Calculated properties

At the HSE level, MnCo2Se6 (C2/m) shows a density of states within about 0.2 eV of the Fermi level of 0.310 states/eV per atom, a spin polarisation near the Fermi level of 1.46 % and a largest spin moment on one atom of 3.617 μB.